Calculated properties

BaRh₂Al₉ (No. 191); r2SCAN; bulk modulus: 89 GPa
Li₂V₂O₅F₂ (No. 9); r2SCAN; electron effective mass: 3.40 electron masses
Nb2V3W (R-3m); r2SCAN; absorption of a small sphere in water (400 to 700 nm): 9.6 μm²/μm³; absorption of a small sphere in water (700 to 1350 nm): 2.8 μm²/μm³
Zr2Pd3Zn (P4mm); r2SCAN; formation energy: -0.7 eV per atom
Fe3O2F2 (Pmma); r2SCAN+U; electron effective mass: 0.65 electron masses
Li8Sb2Te (Immm); r2SCAN; electron density of states mass: 0.43 m_e; effective density of conduction states at 300 K: 7.1e+18 per cm³; distance to the next conduction band: 1.53 eV; hole mass: 0.48 m_e; hole density of states mass: 1.4 m_e; effective density of valence states at 300 K: 4.3e+19 per cm³
In₂Ga₃Bi₂ (No. 12); r2SCAN+rVV10; interband ε2 (0.5 eV): 151; interband ε2 (0.75 eV): 88; interband ε2 (1 eV): 69; interband ε2 (1.25 eV): 54; interband ε2 (1.5 eV): 40; interband ε2 (2 eV): 24
copper(I) selenide (Cu₂Se) (No. 96); r2SCAN; electron density of states mass: 0.28 m_e; effective density of conduction states at 300 K: 3.7e+18 per cm³; distance to the next conduction band: 0.19 eV; hole mass: 1.3 m_e; hole density of states mass: 3.3 m_e; effective density of valence states at 300 K: 1.5e+20 per cm³; vs lab value: Cu2Se (phase not stated): hole mass = 0.5 m_e (300 K, approximate)
Ag₄Au₃In (No. 71); r2SCAN; permittivity at 633 nm (ε1): -16; permittivity at 633 nm (ε2): 4.9
CaZrB4 (P6/mmm); r2SCAN; nearest neighbours (B–B): 1.85 Å; nearest neighbours (Zr–B): 2.54 Å; nearest neighbours (Ca–B): 2.77 Å
ordered Zr₀.₅Ti₀.₅Ga (No. 123); r2SCAN; colour CIELAB (L*): 74; colour CIELAB (a*): 3; colour CIELAB (b*): 0.00; colour CIELAB (C*): 3
La₂Au₄Ga₃Sn (No. 115); r2SCAN; shear modulus: 32.2 GPa; Young's modulus: 86.9 GPa; Poisson ratio: 0.35; density: 10.6 g/cm³; hydrostatic bulk modulus: 96.0 GPa; universal anisotropy index: 0.43